Computed values

Crystal; System; Theory; Remark; Result
silicon (100) surface in the 2×1 reconstruction with one hydrogen atom at each end of every dimer; etch step (*Si)2(*SiH)Si(NH2) + HF(g) → (*Si)2SiF(NH2) + *SiH2 (HF breaking the Si-Si dimer bond), simulation box with 1.18 nm² in-plane area; r2SCAN+rVV10; not checked against measurements; "energy change on adsorption of the intact reactant (negative if bound) -0.59 eV; relative energy of the product (separated reactants = 0) -1.53 eV"
hydroxylated α-cristobalite SiO2(101) surface with a single-silanol density of 4.9 OH/nm²; etch step (*O)3SiF + CH2F2(g) → (*O)2SiF2 + *OCH2F (CH2F2 breaking the Si-O back bond), periodic surface cell, 1.63 nm² in area; ωB97M-V//r2SCAN+rVV10 with a CCSD(T) cluster correction; not checked against measurements; "energy of adsorption before the reaction step (negative if bound) -0.38 eV; energy of reaction, separated reactants to product 0.21 eV"
hydroxylated monoclinic HfO2(-111) surface with terminal and bridging OH densities of 2.3 and 2.3 nm⁻², respectively; reaction OH* + MeSO3H → O3SMe* + H2O (surface group's replacement), slab model with a 1.31 nm² lateral cell; ωB97M-V//r2SCAN+rVV10; "not checked against measurements; a more strongly bound state lies off this path"; energy of adsorption before reaction, with negative values for bound states -0.95 eV
otherwise H-covered Si(001)-2×1; "reaction Si2H6(g) → SiH3* + SiH3* (dissociative adsorption; SiH3 goes to the Si atom and SiH3 to the Ge atom) at the two atoms of one dimer (bare Si and bare Ge), 2.36 nm² cell"; ωB97M-V//r2SCAN+rVV10; not checked against measurements; "energy of adsorption before reaction, with negative values for bound states -0.64 eV; product energy referenced to the separated reactants -2.55 eV"